When a 2D form of Sb₂Se₃ (diantimony triselenide) is calculated with optB88-vdW, the ionization potential is 5.72 eV.
When KTlPb2I6 (space group C2/m) (2 + 2 superlattice) is calculated with LDA, the volume is 38.3 Å³ per atom.
We ran LAK on TiPtSi₂ (space group Pmn2₁) and found that its calculated band gap is 0.00 eV.
When a 2D form of Sb₂SeTe₂ (bilayer, 0° twist, Te atop Sb) is calculated with PBE+D3(BJ), the binding energy of the two layers is 0.374 J/m².
We ran HSE06@PBE on HfSiO₄ (hafnium(IV) silicate) (space group F-43m) and found that its calculated band gap is 6.37 eV. In experiments on HfSiO4 (amorphous), the band gap is 6.0 eV.
We ran LDA on Ga₂PSb (space group R3m) and found that its density of states within about 0.4 eV of the Fermi level is 0.059 states/eV per atom.
We ran PBEsol on HfZrC₂ (space group C2/m) and found that its energy of formation is -0.98 eV per atom.
When a 2D form of Ge₂P₂Te (bilayer, parallel stacking, P over P) is calculated with PBE+D3, the work function is 4.93 eV.
We ran PET-OMat-S (machine-learned potential) on FePtB2 (space group Pmc21) and found that its energy of formation is -0.08 eV per atom.
When a 2D form of MoSe₂ (molybdenum(IV) selenide) (untwisted bilayer, Se facing a hollow of the other layer) is calculated with HSE06@PBE (remark: doubtful), the ionization potential is 5.25 eV.
When a 2D form of SnS₂ (stannic sulfide) (bilayer, 0° twist, S atop Sn) is calculated with LDA, the ionization potential is 6.85 eV.
When TaWMo (space group Fmm2) is calculated with SevenNet-l3i5 (machine-learned potential), the volume is 16.7 Å³ per atom.
We ran BLYP on Mo2P2O (space group R-3m) and found that its density of states within about 0.4 eV of the Fermi level is 0.720 states/eV per atom and its highest zone-centre vibration of the computed cell is 487.0 cm⁻¹.
We ran PBE on Zn₂TeS (space group P-4m2) and found that its energy of formation is -0.57 eV per atom.
We ran PET-OMat-S (machine-learned potential) on YGe₂ (space group P6/mmm) and found that its energy of formation is -0.50 eV per atom.
We ran PBEsol on ferroelectric LiNbO3 (space group R3c) and found that its lattice constant a is 5.133 Å, its lattice constant c is 13.81 Å, its density is 4.674 g/cm³, its mean distance to the nearest neighbour is 1.917 Å and its mean distance from Nb to its 6 nearest neighbours is 1.997 Å. In experiments on LiNbO3 (R3c), a = 5.147, c = 13.856 Å (298 K, stoichiometric composition, X-ray diffraction) and the density is 4.63 g/cm³ (single crystal).